borosilicate glass (BSG) wet-etch step in which aqueous HF2⁻ cleaves the B–O bond of the model cluster [B(OH)F2-OSiH3]⁻, 3 further explicit waters, etchant at 1 mol/L, an alternative to the lowest path found, dissociative path / ωB97M-V/C-PCM//B3LYP-D4 (remark: this method missed its lab check; continuum solvation is poor at so high a charge) / overall free-energy barrier ΔG‡ (25 °C, largest climb from the reactants or any earlier minimum): 106.4 kJ/mol
Au_3 cluster adsorbed on Ta(110), lowest-lying isomer found, unreacted with the support / r²SCAN+rVV10 (remark: this method missed its lab check) / binding energy per atom relative to isolated adatoms (positive = bound): -0.03 eV / dissociation energy for loss of one atom as an isolated adatom: -0.02 eV / E_form per atom (vs. bulk metal): -0.91 eV / E_b = (E_slab + n E_atom − E_cluster/slab)/n: 4.73 eV
(101) facet of SiO2 (α-cristobalite) terminated by NH2 at an areal density of 4.9 nm⁻², band of the antisymmetric C-H stretch of CH3 bonded to C (5 modes per cell) at the reacting site after the step N-H* + Hf(NEtMe)4 → N-Hf(NEtMe)3* + HNEtMe, 1.6 nm² surface cell / DFT (PBEsol) (remark: not checked against measurements; one of several forms of this termination; the product may have lower forms) / infrared band strength per cell for out-of-plane polarisation: 25 km/mol
cubic InP in F-43m, #216, substitutional tungsten on the indium site / hybrid DFT (HSE06) / zero-phonon line for hole capture in charge state 0: 1.15 eV / reorganization energy for hole capture by the q = 0 defect: 0.12 eV / luminescence peak if a centre of charge 0 captures a hole radiatively: 1.03 eV / emission linewidth at 300 K for hole capture by the 0 charge state: 0.19 eV